MACE-MPA-0 (machine-learned potential) predicts that Sr4CuO5 (I4/m) has a ΔHf of -2.29 eV/atom.
optPBE-vdW predicts that MgY5Mn3Ni3 (Imm2) has a DOS within ~0.4 eV of EF of 1.229 states/eV per atom, a spin polarisation of the electronic states near the Fermi level of -51.20 % and a maximum site-projected spin moment of 3.253 μB.
DFT-HSE06 predicts that CaSiBr6 (R-3) (remark: doubtful) has an average electron effective mass of 0.62 m₀.
DFT-HSE06 gives Hf6MnAsP (P-6) (spins ferromagnetic) a computed electronic band gap of 0.00 eV.
HSE12s predicts that Y2PdMn3Ga4 (P-4m2) has a DOS within ~0.2 eV of EF of 0.374 states/eV per atom, a spin polarisation of the electronic states near the Fermi level of 11.33 % and a maximum site-projected spin moment of 4.511 μB.
r2SCAN-L predicts that NiAl (P2_13) has a DOS within ~0.2 eV of EF of 0.357 states/eV per atom.
DFT-PBEsol predicts that Ca2NbN3 (C2/c) (remark: doubtful) has an average electron effective mass of 1.07 m₀.
optPBE-vdW predicts that CoCuSb (F-43m) has a DOS within ~0.2 eV of EF of 0.973 states/eV per atom, an average Fermi velocity of 4.242 10⁵ m/s, an elastic tensor component C11 of 98.46 GPa, an elastic tensor component C12 of 104.0 GPa and an elastic tensor component C44 of 15.71 GPa.
WC predicts that NaMgSb (P4/nmm) (uniaxially strained by +2% along [110], zero transverse strain) has a computed electronic band gap of 1.08 eV.
r2SCAN+D3(BJ) predicts that CB4Cl6O (R3m) (+1.5% shear strain between [0001] and [11-20]) (remark: doubtful: two programs disagree under rVV10) has an average electron effective mass of 2.29 m₀.
r2SCAN-L predicts that TiNiAgAl (F-43m) has a DOS within ~0.2 eV of EF of 0.597 states/eV per atom and an average Fermi velocity of 2.301 10⁵ m/s.
Experiment gives unstrained O (β, rhombohedral, R-3m) a = 3.307, c = 11.256 Å (28 K, hexagonal axes). HSE06+D3 predicts that β-O (R-3m) (-1% biaxial strain in the (0001) plane) (remark: doubtful: two programs disagree under rVV10) has a lattice parameter a of 3.390 Å, a c-axis length of 11.30 Å, an avg. NN distance rNN of 1.210 Å, a minimum first-shell coordination distance d_min of O of 1.210 Å and a largest O–ligand distance in the first coordination shell of 1.210 Å.